HSE06 hybrid DFT predicts that a nitrogen-on-oxygen substitution neighboring a nitrogen-on-oxygen substitution in tetragonal rutile SnO2 (charge +2, spin 1, about C1 symmetry, nucleus: N with 1 N at 1.28 Å and 2 Sn at 2.12 to 2.34 Å, part of the defect and with the most spin) has a principal component of A(¹⁴N) with the smallest absolute value of -6.84 MHz, a nitrogen-14 hyperfine interaction tensor eigenvalue with the middle absolute value of 17.7 MHz, a largest-magnitude principal component of the nitrogen-14 hyperfine interaction of 41.0 MHz and a core contribution to A_iso(¹⁴N) of -23.3 MHz. transition-state theory on rev-vdW-DF2//r2SCAN+rVV10 predicts that the reaction NH3(g) + C2H5* → NH2* + C2H6(g) (exchange with a surface group; the molecule's H atom bonds to the surface group's C atom, and the rest of the molecule stays on the surface) at a surface In atom on otherwise uncovered (11-20) surface of InN (H adsorbed on a neighbouring N atom, 1.40 nm² slab cell) (remark: not checked against measurements; the barrier may be largely the molecule's release from another site) has a log10 of the gas-surface reaction rate in s⁻¹ per free site at a reactant gas pressure of 1 Torr and 400 °C of 0.9, a log10 of the gas-surface reaction rate in s⁻¹ per free site at a reactant gas pressure of 1 Torr and 550 °C of 1.2, a log10 of the gas-surface reaction rate in s⁻¹ per free site at a reactant gas pressure of 1 Torr and 700 °C of 1.4, a log10 of the rate constant in s⁻¹ from the adsorbed state at 400 °C of 1.3, a log10 of the rate constant in s⁻¹ from the adsorbed state at 550 °C of 3.5 and a log10 of the rate constant in s⁻¹ from the adsorbed state at 700 °C of 5.0. r2SCAN+rVV10//rev-vdW-DF2 gives the reaction Cu(Me-amd)* → Cu(CH3NC(CH3)NCH2)* + H* on Al-terminated θ-CuAl2(001) precovered with 21.9 Cu per nm² (1.46 nm² cell, Me-amd: N,N'-dimethylacetamidinate) (remark: the same calculation in rev-vdW-DF2 missed its lab check on clean surfaces' barriers; the surface itself rearranges; the layer rearranges into a lower form than its reference; an adsorbed state may be short-lived; the layer has a lower arrangement that the search missed; counts from the reactant's rearranged layer; the top may be too high, as its layer is in a higher form than the reactant's; the layer is metastable) a reaction barrier measured from the adsorbed reactant of 1.10 eV. HISS predicts that interstitial H near the interface of pseudomorphic Ge on Si(001) (7.3 Å on the Ge side of interface 1, coordinated by 2 Ge at charge +1 and by 1 Ge at charge -1) (remark: one site in one model; shallow levels aren't counted) has a charge state of lowest formation energy with EF at the germanium valence band edge of 1 e and an equilibrium defect charge for the Fermi level at EC of Ge of -1 e.